First-principles data

With Stillinger-Weber (force field), we obtain for HgZnSeTe (space group Cc) a volume of 28 A^3/atom.